Formula, Space group, Functional, Re(ε) at 633 nm, Imaginary dielectric function ε_2(633 nm)
Ti2Rh9Cu, P4/mmm, r2SCAN meta-GGA, -15, 35
Fe6 Rh1 V1, P4/mmm, r2SCAN meta-GGA, 0.51, 28